Calculated properties

Calculations on the reaction [C5HF6O2]* + Mo(CO)6 → [C5HF6O2]Mo(CO)5* + CO at a full inhibitor layer of hexafluoroacetylacetone (enol) (bound by Hhfac → C5HO2F6* + ½ H2; 2.8 per nm²) on bare TiN(100) (1.78 nm² cell, gas at 10 Pa) with transition-state theory on optB88-vdW//r2SCAN+rVV10 (remark: not checked against measurements; from a constrained structure, not a true saddle; with estimated vibrations) yield a log10 of the reaction probability at 250 °C of -49.6.